Simulation summary

cubic RuSeS [No. 198], at 300 K | r²SCAN | cubic force at classical thermal amplitudes (% of harmonic) 10 | four-phonon scattering as a percentage of all scattering of heat-carrying phonons 1 | wave-like tunneling share of κ<sub>L</sub> in percent 1